compound; symmetry; functional; remark; result; measured
InGa7Sb8; F-43m, No. 216; Boltzmann equation in r2SCAN+rVV10; -; "r2SCAN Boltzmann-transport lattice thermal conductivity anisotropy (highest/lowest direction) at 300 K 1.00; lowest directional κ_L at 300 K (r2SCAN, phonon BTE) 21.10 W m-1 K-1; mean relative spectral width of the phonon modes at 300 K from Boltzmann transport theory at the r²SCAN level 0.54 %; average κ_lat (r2SCAN+vdW, 300 K) 21.1 W m-1 K-1"; Ga0.875In0.125Sb (alloy, F-43m): thermal conductivity = 0.08 W/(cm K) (polycrystal, 300 K)
Sc6IrO12; R-3, No. 148; Boltzmann equation in r2SCAN; without scattering by spins; "r2SCAN Boltzmann-transport lattice thermal conductivity anisotropy (highest/lowest direction) at 300 K 1.30; lowest directional κ_L at 300 K (r2SCAN, phonon BTE) 5.92 W m-1 K-1; mean phonon thermal conductivity at 300 K calculated with the r2SCAN functional 6.52 W m-1 K-1"; -